Calculated properties

Task: estimate the a model fitted to full electron-phonon transport (PBEsol, on bands fitted to HSE06's, with spin-orbit coupling) result for tetragonal CdZnTe2 (I-42d, tetragonal).
Answer: peak directionally averaged thermoelectric power factor for holes, predicted by a model fit to full matrix elements 16 μW/(cm K²)

Q: What does a model fitted to full electron-phonon transport (PBEsol, on bands fitted to HSE06's, with spin-orbit coupling) give for cubic CdZn3Se4 (P-43m, cubic)?
A: The peak directionally averaged thermoelectric power factor for holes, predicted by a model fit to full matrix elements is 9.2 μW/(cm K²).